| compound | functional | remark | rate per path of exchange with a surface atom (25 °C) [s⁻¹] | rate per path of exchange with a surface atom (100 °C) [s⁻¹] | rate per path of exchange with a surface atom (250 °C) [s⁻¹] | rate per path of exchange with a surface atom (400 °C) [s⁻¹] |
|---|---|---|---|---|---|---|
| isolated Sn adatom on Mo(100) | transition-state theory on RPBE with PBEsol's prefactor | the same calculation in r2SCAN+rVV10 missed its lab check on barriers; the prefactor is assumed, and may be tenfold off | 2.2e-12 | 1.5e-07 | 0.050 | 57 |